Crystal  Space group  System  Method  Remark  Result
InGeCrF6  P3  -  rVV10  doubtful  lattice constant c 5.231 Å; mean distance from the Ge site to its 3 nearest neighbours 2.035 Å
AlZnCuSc  F-43m  -  GGA-PBEsol  -  volume 15.0 Å³ per atom
Cu5Ru  Cmmm  -  GGA-PBEsol  -  volume 11.8 Å³ per atom
ordered Mg0.5Zn0.5S0.5Se0.5  Pmm2  +2% (001) biaxial strain, out-of-plane dimension fixed  MS0  -  theoretical smallest direct gap 2.623 eV
ZrHf2SSe5  P3m1  -0.5% uniaxial strain along [11-20]  AK13  -  theoretical band gap 0.94 eV
RbCsTeF6  P3  -1% (0001) biaxial strain  DFT-LDA  -  theoretical smallest direct gap 4.082 eV
AuFrSe  Cmcm  -  r2SCAN+D3(BJ)-ATM  without LO-TO splitting  top optical phonon 242 cm⁻¹
CdMg5O6  P2/m  -  mBJ  -  theoretical smallest direct gap 4.852 eV
Pt2HfSc2  P-3m1  -  BLYP  -  theoretical band gap 0.00 eV
CsSbCl6  R-3  -  r²SCAN  -  energy of formation -1.31 eV per atom
AlInCaTe4  P4/nbm  -  r²SCAN  -  energy of formation -0.90 eV per atom
ordered Mg0.5Cd0.5S0.5Se0.5  Pmm2  under 1.5 GPa pressure  AM05  -  theoretical band gap 1.70 eV
stannite-type ZnCu2GeTe4  -  uniaxially strained by +1.5% along [100], zero transverse strain  HSE  -  theoretical band gap 0.48 eV
Li3Te2  P-3m1  -  GGA-PBEsol  -  resistivity times mean free path, ρλ (along c) 10.10 10⁻¹⁶ Ω m²
BaNaSb  P4/nmm  -  r²SCAN  -  energy of formation -1.05 eV per atom
ordered LiIn0.5Al0.5SeS  C2  -  r²SCAN  -  volume 22.7 Å³ per atom
Bi2Mn2Ba  I4/mmm  under 0.5 GPa pressure  HSE  -  volume 30.3 Å³ per atom
CuRhZrSc  F-43m  +2.25% (001) biaxial strain  HSE  without LO-TO splitting  top optical phonon 247 cm⁻¹
Bi2SnIn2  C2/m  -  GGA-PBEsol  doubtful  density of states within about 0.2 eV of the Fermi level 0.363 states/eV per atom
C15 Cr2Nb  Fd-3m  +1% (001) biaxial strain  GGA-PBEsol  -  theoretical band gap 0.00 eV
magnesium metagermanate (MgGeO3)  Pmma  -  HLE16  doubtful  hole mass (harmonic mean over directions) 3.283 m_e
Zr4C2SbTe  P-6m2  -  rMGGAC  -  density of states within about 0.2 eV of the Fermi level 0.357 states/eV per atom
Ir2Mn  Cmmm  uniaxial strain ε = +2.4% along [010]  r²SCAN  without LO-TO splitting  top optical phonon 244 cm⁻¹
thortveitite-type indium disilicate  -  uniaxial strain ε = -1% along [001]  PET-MAD-S 1.6 (machine-learned potential)  -  lowest optical phonon at the zone centre (negative if imaginary) 106.2 cm⁻¹
AgCo2Zr2  Immm  +1.5% (001) biaxial strain  PBEsol+DMFT  -  largest lasting moment of a d shell in the paramagnet 0.249 μB; largest instantaneous moment of a d shell 1.456 μB; mass enhancement of the quasiparticles 1.316
Fe3SnGe2  P6/mmm  uniaxially strained by -1.5% along [11-20], zero transverse strain  GGA-PBEsol  without LO-TO splitting  top optical phonon 320 cm⁻¹
GaGeP  P3m1  sheared by +4.5% between the [0001] and [11-20] axes  GGA-PBEsol  -  energy relative to the unstrained cell 6.077 meV/atom; shear stress 2.056 GPa
ScGeNO2  Imma  -  GGA-PBEsol  doubtful  mean electronic relative permittivity 6.920; long-wavelength refractive index (mean over directions) 2.631
BaAu2Ga2  I4/mmm  +1.5% uniaxial strain along [001]  GGA-PBEsol  -  density of states within about 0.2 eV of the Fermi level 0.573 states/eV per atom; energy relative to the unstrained cell 0.654 meV/atom; uniaxial stress, positive in tension 0.584 GPa
MgPb2SSe2  Imm2  -  PET-MAD-S 1.6 (machine-learned potential)  without LO-TO splitting  top optical phonon 217 cm⁻¹
GaAl2BN4  Pm  -  HSE  doubtful  hole mass (harmonic mean over directions) 0.737 m_e
Bi2SrO6  P-31m  +1.5% (10-10) biaxial strain  GGA-PBEsol  -  lowest optical phonon at the zone centre (negative if imaginary) 82.08 cm⁻¹